Computed values

Pb6CdTe7 [I4/mmm] by PBEsol => bulk elastic modulus 45 GPa
MgGa2SiN4 [I-42m], (001) in-plane biaxial strain of -3% by PET-MAD-S 1.6 (machine-learned potential) => strain energy E_s 16.05 meV/atom, mean biaxial stress (tension positive) -8.143 GPa
Ag2Cu5 [I4/mmm] by HSE06 => calculated bandgap energy 0.00 eV
LaCuAl3 [Fmm2] by PBEsol => electronic density of states near the Fermi level (within about 0.4 eV) 0.307 states/eV per atom, frequency of the highest optical mode at Γ in the computed cell 341.5 1/cm